According to scalar-relativistic r2SCAN, an isolated neutral C–Ag atom pair (collision: head-on, energy: CM frame, electronic state: lowest found) (remark: not checked against measurements) has a closest-approach distance at 1000 eV of 0.4127 Å and a closest-approach distance at 3000 eV of 0.2656 Å.